{"formula": "Co1 Cu3", "sg": "#166", "xc": "PBEsol+DMFT", "largest lasting moment of a d shell in the paramagnet [μB]": 1.427, "largest instantaneous moment of a d shell [μB]": 1.762, "mass enhancement of the quasiparticles": 5.213}
{"formula": "Fe7 Pt1", "sg": "#229", "case": "on the lattice of Fe7Ni", "xc": "PBEsol+DMFT", "largest lasting moment of a d shell in the paramagnet [μB]": 2.065, "largest instantaneous moment of a d shell [μB]": 2.481}
{"formula": "Pd3 Se5 Te1", "sg": "#156", "case": "on the lattice of Pt3TeSe5", "xc": "PBEsol+DMFT", "largest lasting moment of a d shell in the paramagnet [μB]": 0.047, "largest instantaneous moment of a d shell [μB]": 0.960, "mass enhancement of the quasiparticles": 1.034}
{"formula": "B2 TiRu", "sg": "#221", "xc": "PBEsol+DMFT", "largest lasting moment of a d shell in the paramagnet [μB]": 0.047, "largest instantaneous moment of a d shell [μB]": 1.556, "mass enhancement of the quasiparticles": 1.115}
{"formula": "PrRhSi", "sg": "P4/nmm", "xc": "PBEsol+DMFT", "largest lasting moment of a d shell in the paramagnet [μB]": 0.037, "largest instantaneous moment of a d shell [μB]": 1.204, "mass enhancement of the quasiparticles": 1.024}
{"formula": "Hf1 S3 Se7 Ti4", "sg": "#156", "case": "on the lattice of HfSn4S3Se7", "xc": "PBEsol+DMFT", "largest lasting moment of a d shell in the paramagnet [μB]": 0.047, "largest instantaneous moment of a d shell [μB]": 1.434}
{"formula": "Fe2 N1 Ni1 Zn1", "sg": "#123", "xc": "PBEsol+DMFT", "largest lasting moment of a d shell in the paramagnet [μB]": 1.671, "largest instantaneous moment of a d shell [μB]": 2.253, "mass enhancement of the quasiparticles": 3.972}
{"formula": "Cr4 N1", "sg": "#65", "xc": "PBEsol+DMFT", "largest lasting moment of a d shell in the paramagnet [μB]": 0.537, "largest instantaneous moment of a d shell [μB]": 2.127, "mass enhancement of the quasiparticles": 1.525}
{"formula": "Mg5 Sn2 Ti1", "sg": "#21", "case": "on the lattice of Mg5TiAl2", "xc": "PBEsol+DMFT", "largest lasting moment of a d shell in the paramagnet [μB]": 0.911, "largest instantaneous moment of a d shell [μB]": 1.966, "mass enhancement of the quasiparticles": 1.538}
{"formula": "Ge1 Rh1 Y2", "sg": "#38", "case": "on the lattice of Y2AuGe", "xc": "PBEsol+DMFT", "largest lasting moment of a d shell in the paramagnet [μB]": 0.051, "largest instantaneous moment of a d shell [μB]": 1.191, "mass enhancement of the quasiparticles": 1.032}
{"formula": "half-Heusler TiIrAs", "xc": "PBEsol+DMFT", "largest lasting moment of a d shell in the paramagnet [μB]": 0.034, "largest instantaneous moment of a d shell [μB]": 1.539}
{"formula": "Ni2Te", "sg": "Cmcm", "case": "+0.5% biaxial strain in the (010) plane", "xc": "PBEsol+DMFT", "largest lasting moment of a d shell in the paramagnet [μB]": 0.163, "largest instantaneous moment of a d shell [μB]": 1.009, "mass enhancement of the quasiparticles": 1.576}
{"formula": "Cr1 Mn2 Sn1", "sg": "#216", "xc": "PBEsol+DMFT", "largest lasting moment of a d shell in the paramagnet [μB]": 3.951, "largest instantaneous moment of a d shell [μB]": 4.102}
{"formula": "S4 V1 Zr1", "sg": "#8", "xc": "PBEsol+DMFT", "largest lasting moment of a d shell in the paramagnet [μB]": 0.846, "largest instantaneous moment of a d shell [μB]": 1.889, "mass enhancement of the quasiparticles": 1.818}
{"formula": "Fe1 O3 Pb1", "sg": "#221", "xc": "PBEsol+DMFT", "largest lasting moment of a d shell in the paramagnet [μB]": 3.760, "largest instantaneous moment of a d shell [μB]": 3.925}
{"formula": "Hf6 In3 Mo1 Nb2", "sg": "#65", "xc": "PBEsol+DMFT", "largest lasting moment of a d shell in the paramagnet [μB]": 0.157, "largest instantaneous moment of a d shell [μB]": 1.719, "mass enhancement of the quasiparticles": 1.047}
{"formula": "TaNbW2C2", "sg": "Pm", "xc": "PBEsol+DMFT", "largest lasting moment of a d shell in the paramagnet [μB]": 0.063, "largest instantaneous moment of a d shell [μB]": 1.681, "mass enhancement of the quasiparticles": 1.018}
{"formula": "FeB-type TiSi", "sg": "Pnma", "case": "-0.8% biaxial strain in the (100) plane", "xc": "PBEsol+DMFT", "largest lasting moment of a d shell in the paramagnet [μB]": 0.039, "largest instantaneous moment of a d shell [μB]": 1.638, "mass enhancement of the quasiparticles": 1.136}
{"formula": "B2 Co1 La1 Ru1", "sg": "#119", "xc": "PBEsol+DMFT", "largest lasting moment of a d shell in the paramagnet [μB]": 0.074, "largest instantaneous moment of a d shell [μB]": 1.483, "mass enhancement of the quasiparticles": 1.143}
{"formula": "C1 Ge2 Sn1 Ti2", "sg": "#119", "xc": "PBEsol+DMFT", "largest lasting moment of a d shell in the paramagnet [μB]": 0.083, "largest instantaneous moment of a d shell [μB]": 1.528, "mass enhancement of the quasiparticles": 1.097}
{"formula": "hcp Rh", "xc": "PBEsol+DMFT", "largest lasting moment of a d shell in the paramagnet [μB]": 0.169, "largest instantaneous moment of a d shell [μB]": 1.334, "mass enhancement of the quasiparticles": 1.251}
{"formula": "Mo2 S3 Te3 Zr1", "sg": "#156", "case": "on the lattice of Hf2ZrS3Te3", "xc": "PBEsol+DMFT", "largest lasting moment of a d shell in the paramagnet [μB]": 2.126, "largest instantaneous moment of a d shell [μB]": 2.603}
{"formula": "Ca1 Nb1 P1", "sg": "#129", "case": "on the lattice of CaZrP", "xc": "PBEsol+DMFT", "largest lasting moment of a d shell in the paramagnet [μB]": 0.123, "largest instantaneous moment of a d shell [μB]": 1.717, "mass enhancement of the quasiparticles": 1.064}
{"formula": "1T-PdSe2", "case": "+2.25% shear strain between [0001] and [1-100]", "xc": "PBEsol+DMFT", "largest lasting moment of a d shell in the paramagnet [μB]": 0.039, "largest instantaneous moment of a d shell [μB]": 0.960, "mass enhancement of the quasiparticles": 1.037}